Computed values

Crystal	Symmetry	System	Method	Remark	Isotropic hf interaction constant a of ⁶⁹Ga [MHz]	Dipolar hyperfine coupling T(⁶⁹Ga) (A∥ = A_iso + 2T) [MHz]
wurtzite GaN	P63mc	Rh_i, charge +1, spin 1, about C3v symmetry, nucleus: Ga with 4 N at 1.92 to 2.02 Å and 1 Rh at 2.60 Å, 2.6 Å from the atom with the most spin, mean of 3 alike	PBEsol on HSE06 geometries	the isotropic part lacks core polarization	-6.33	-0.59